Formula & Symmetry & Case & Functional & Remark & Magnetic moment per atom [μB per atom] \\
\hline
Mo1 Se1 Ta1 Te3 & P3m1, trigonal & - & DFT-HSE06 & - & 0.14 \\
Co1 Ga1 Nb1 Ru1 & F-43m, cubic & fixed NbRuCoAl cell & DFT-PBEsol & - & 0.25 \\
gadolinium niobate & C2/c, monoclinic & [010] axis strained by +2%, remaining dimensions unchanged & DFT-PBEsol & - & 1.17 \\
Hf3ZrCu4 & P4/mmm & - & DFT (LDA) & doubtful & 0.00 \\
Mg6OsS6O2 & I4/mmm & - & rVV10 & - & 0.13 \\
Al2 Co2 Ga2 Mn1 & F222, orthorhombic & - & DFT-r2SCAN & doubtful & 0.35 \\
Co2 Fe7 & P-3m1, trigonal & biaxially strained by +1.5% in the (0001) plane & DFT-HSE06 & - & 2.58 \\
Al1 Mn3 Ta2 & Cmmm, orthorhombic & biaxially strained by +2.4% in the (001) plane & DFT-r2SCAN & - & 0.32 \\
Fe1 Lu1 N1 O1 & P4/mmm, tetragonal & parallel spin configuration & DFT (LDA) & - & 0.93 \\
Cd3 Mn1 Te4 & R3m, rhombohedral & - & DFT-r2SCAN & - & 0.62 \\
Ca2 Cd1 Co3 & R-3m, rhombohedral & 120-degree spin ordering & HISS & - & 0.00 \\
PtPdNi2 & R-3m & spins ferromagnetic & N12 & - & 0.35 \\